Computed values

Q: What does LDA give for Ti3W3C2N4 (P3m1)?
A: The heat of formation is -1.03 eV atom⁻¹.

Task: estimate the PBE+U result for Cs6V2O7 (P21/c).
Answer: heat of formation -2.07 eV atom⁻¹

Q: What does rev-vdW-DF2 give for Cd3H4O5 (P-3m1)?
A: The heat of formation is -1.10 eV atom⁻¹.

Q: What does PET-OMat-S (machine-learned potential) give for gallium telluride (R3m) (remark: doubtful: it includes the strain energy of another functional's geometry)?
A: The heat of formation is -0.36 eV atom⁻¹.
Experimentally, GaTe (C2/m) has a formation enthalpy of -78.8 kJ/mol (298 K, calorimetry).

Task: estimate the PBE result for CaFeCoSb2 (I-4m2) (remark: not the ground state).
Answer: heat of formation -0.25 eV atom⁻¹

Q: What does PBE give for Ba3Ti2SnO9 (P4/mmm)?
A: The heat of formation is -2.81 eV atom⁻¹.

Q: What does PBE give for HfSnO4 (Imma) (remark: doubtful: it includes the strain energy of another functional's geometry)?
A: The heat of formation is -2.25 eV atom⁻¹.

Task: estimate the PET-MAD-S 1.6 (machine-learned potential) result for SnGeSeTe (P4/mmm).
Answer: heat of formation -0.17 eV atom⁻¹

Q: What does r2SCAN give for CsRbAu2 (P4/mmm) (remark: doubtful: it includes the strain energy of another functional's geometry)?
A: The heat of formation is -0.34 eV atom⁻¹.

Q: What does PBEsol give for FeRu (Pm-3m) (remark: not the ground state)?
A: The heat of formation is 0.21 eV atom⁻¹.

Q: What does PBEsol give for NiAuIn (P3m1)?
A: The heat of formation is -0.08 eV atom⁻¹.

Task: estimate the PET-OMAD-S (machine-learned potential) result for YInAlN3 (P-3m1) (ordered P-3m1 structure with 33% unlike-atom pairs).
Answer: heat of formation -0.87 eV atom⁻¹

Task: estimate the MACE-MPA-0 (machine-learned potential) result for Ba2ZrRuO6 (P4/mmm).
Answer: heat of formation -2.62 eV atom⁻¹

Task: estimate the PBE+D3(BJ) result for V2WMoS8 (Pmm2).
Answer: heat of formation -0.97 eV atom⁻¹

Q: What does r2SCAN give for B3P2As (Imm2)?
A: The heat of formation is -0.36 eV atom⁻¹.

Task: estimate the r2SCAN result for GaBAsP (R3m) (remark: doubtful: it includes the strain energy of another functional's geometry).
Answer: heat of formation -0.20 eV atom⁻¹

Task: estimate the r2SCAN result for TaNbN2 (Fdd2) (remark: doubtful: it includes the strain energy of another functional's geometry).
Answer: heat of formation -1.23 eV atom⁻¹

Task: estimate the PBEsol result for CdZn2Se3 (P3m1) (ordered P3m1 structure with 33% unlike-atom pairs) (remark: doubtful: it includes the strain energy of another functional's geometry).
Answer: heat of formation -0.55 eV atom⁻¹

Q: What does PET-OMat-S (machine-learned potential) give for AuAlSe2 (R3m)?
A: The heat of formation is -0.37 eV atom⁻¹.

Q: What does PBE give for HfCo6Si2Ge4 (P-6m2) (remark: doubtful: it includes the strain energy of another functional's geometry)?
A: The heat of formation is -0.32 eV atom⁻¹.

Q: What does LAK give for CdHgSe2 (R3m) (remark: doubtful: it includes the strain energy of another functional's geometry)?
A: The heat of formation is -0.43 eV atom⁻¹.

Task: estimate the PBE result for MgZn4S5 (R3m).
Answer: heat of formation -0.92 eV atom⁻¹

Q: What does r2SCAN give for YScGaN3 (P3m1) (remark: doubtful: it includes the strain energy of another functional's geometry)?
A: The heat of formation is -1.36 eV atom⁻¹.

Q: What does PBE+D3(BJ) give for LuAlO3 (Cm) (remark: doubtful: it includes the strain energy of another functional's geometry)?
A: The heat of formation is -3.31 eV atom⁻¹.